Computed values

We ran r2SCAN+rVV10 on orthorhombic MnCrTe2I (space group Pnma) and found that its formation energy per atom is -0.52 eV atom⁻¹.
When Sc2ZrAs2Se2 (space group R-3m) is calculated with r2SCAN+rVV10, the volume is 22.8 Å^3/atom.
We ran linear response in PBEsol on tetragonal NaTl2Bi (space group P4/mmm) and found that its electron-phonon coupling strength is 1.21.
When hexagonal Ti (20-21) (space group P6/mmm) is calculated with r²SCAN, the surface energy per unit area is 2.11 J/m2. As measured, Ti (phase not stated) has a mean surface energy of 1.69 J/m² (at the melting point).
We ran r2SCAN+U on monoclinic Mg2FeO4 (space group C2/m) and found that its max. atomic moment is 3.25 μ_B, its Js is 0.00 T and its magnetic energy difference ΔE = E_other − EFM (lowest-energy other order) is -65 meV per magnetic atom.
We ran r²SCAN on EuZnSn (space group Pnma) and found that its max. atomic moment is 6.86 μ_B, its Js is 1.10 T, its abs(P(EF)) is 68 % and its magnetic energy difference ΔE = E_other − EFM (lowest-energy other order) is 14 meV per magnetic atom.
When Ni2InSbO6 (space group R3) is calculated with r²SCAN, the volume is 11.0 Å^3/atom.
We ran r2SCAN+U+rVV10 on trigonal MnNbI4 (space group P-3m1) and found that its calculated direct band gap is 1.27 eV.